Computed values

formula; space group; system; method; remark; formation energy E_f [eV]
SrCo2N2; I4/mcm, #140; neutral interstitial B, relative to the pure elements, supercell of 30 atoms; r2SCAN+rVV10; -; 1.03
KNa2ScBr6; R3, #146; neutral Br-site vacancy (next to 1 Sc), relative to the pure elements, supercell of 40 atoms; rSCAN; doubtful: it includes the strain energy of another functional's geometry; 3.88
ScAg2Zn; P4mm, #99; neutral Sc-on-Zn antisite, relative to the pure elements, supercell of 32 atoms; r2SCAN meta-GGA; -; 0.34
CaLa2Zn3; P4/mmm; neutral Zn-on-La antisite, 24-atom cell, from the pure elements; r2SCAN meta-GGA; -; 0.92